Calculated properties

r2SCAN gives SrRuSi₂ [#11] a λ⟨ω²⟩ (r2SCAN, with any SOC correction) of 231 meV² and an Allen-Dynes logarithmic average frequency ω_ln (r2SCAN, any SOC correction included) of 21.0 meV. r²SCAN, on the structure from HSE06, of the electrons alone, at long wavelengths predicts that Dy₂ZrS₅ [#62] has a refractive index n (r2SCAN) of 2.882 and a birefringence Δn (r2SCAN) of 0.073. strained cells' levels (r²SCAN, without spin-orbit coupling) gives RbGe₃As₃ [#62] a DP constant for holes of 1.8 eV. Eliashberg theory (on r²SCAN's linear response, with PBEsol's spin-orbit correction) gives Sn5Se6 [C2/m] an intrinsic coherence length ξ_0 (r²SCAN, SOC-corrected where applicable) of 73 nm, a λ⟨ω²⟩ (r2SCAN, with any SOC correction) of 93 meV² and a logarithmic average phonon frequency ω_log of 9.2 meV. HSE06 predicts that BaNb₂O₆ [#51] has a ΔE_f of -2.92 eV/atom. HSE06 predicts that OsSi₂ [#64] has a calculated minimum direct band gap of 1.56 eV. r²SCAN0 gives SrAu₂O₄ [#88] a total magnetic moment per atom of 0.00 Bohr magnetons per atom. r2SCAN predicts that a BaCuSiTe₃(0 1 0) slab [#7] has a surface energy σ of 0.25 J/m^2.